Q: What does HISS give for monoclinic SiO2 (space group Cc)?
A: The theoretical widest gap in the density of states around E_F is 8.426 eV and the theoretical energy separation between the highest filled and lowest empty states is 8.426 eV.
Experiment gives SiO2 (quartz, P3121) a band gap of 9.0 eV (approximate).